| Crystal | Case | Theory | Remark | Result |
|---|---|---|---|---|
| reaction Al(N(CH3)2)2I* → Al(N(CH3)2)I* + N(CH3)2* on Al-terminated D023-ZrAl3(110) | - | rev-vdW-DF2 | - | Al-N distance in the transition state (breaking bond) 2.89 Å; magnitude of the transition state's imaginary frequency (rigid slab) 147 cm-1; net Bader charge on the adsorbate in the transition state -1.41 e; zero-point correction to the forward barrier -0.05 eV |
| the reaction Al(N(CH3)2)I2* → AlI2* + N(CH3)2* on Al/Cu-terminated θ-CuAl2(101) | - | rev-vdW-DF2 | - | Al-N distance in the transition state (breaking bond) 3.11 Å; magnitude of the transition state's imaginary frequency (rigid slab) 161 cm-1; net Bader charge on the adsorbate in the transition state -0.40 e; zero-point correction to the forward barrier -0.04 eV |
| reaction Al(iPr-amd)(CH3)2* → Al(CH3)2* + iPr-amd* on Al-terminated Ni2Al3(10-11) | iPr-amd: N,N'-diisopropylacetamidinate | rev-vdW-DF2 | the saddle has no imaginary mode on a rigid slab; the barrier may be far too high, as the path may not begin at the reactant's lowest pose; the saddle is mainly another motion than the bond's breaking | Al-N distance in the transition state (breaking bond) 2.25 Å; zero-point correction to the forward barrier 0.02 eV |
| reaction AlH3(N(CH3)3)* → AlH3* + N(CH3)3* on Al-terminated RuAl(100) precovered with 2.5 acac per nm² | 1.61 nm² cell, acac: acetylacetonate | rev-vdW-DF2 | the barrier may be too high, as the path starts above the reactants' lowest state | Al-N distance in the transition state (breaking bond) 3.20 Å; magnitude of the transition state's imaginary frequency (rigid slab) 20 cm-1; net Bader charge on the adsorbate in the transition state -0.39 e; zero-point correction to the forward barrier -0.12 eV |